DFT results

## ZnTiF6 (No. 148)
r2SCAN meta-GGA results
lattice parameter a: 5.146 Å
c lattice constant: 13.52 Å
ρ: 3.653 g/cm³
average nearest-neighbor distance ⟨dNN⟩: 1.890 Å

## ZrRu2Sn (Fm-3m), +1% biaxial strain in the (001) plane
HISS results
remark: doubtful
theoretical direct gap Eg,dir: 0.778 eV

## ordered Rb1.5K0.5S (No. 115)
r2SCAN meta-GGA results
atomic volume: 37.9 Å³ per atom

## Cd4SnS5 (No. 139)
PET-OMAD-S (machine-learned potential) results
bulk modulus K: 72 GPa

## YNi2Zn4 (No. 139)
r2SCAN+rVV10 results
E_f: -0.30 eV per atom

## InCuSn (No. 216)
HSEsol results
density of electronic states g(E) within roughly 0.2 eV on either side of the Fermi level: 0.309 states/eV per atom
mean Fermi speed: 13.15 10⁵ m/s
modulus of rigidity (Hill average): 27.27 GPa
isotropic Young's modulus in the Voigt–Reuss–Hill (VRH) scheme: 72.73 GPa
second-order elastic constant C11: 112.4 GPa
second-order elastic constant C12: 52.95 GPa

## BaCrF6 (R-3m)
r2SCAN+rVV10 results
net magnetization: 0.25 Bohr magnetons per atom

## Er2In2S (R-3m)
r2SCAN meta-GGA results
atomic volume: 26.8 Å³ per atom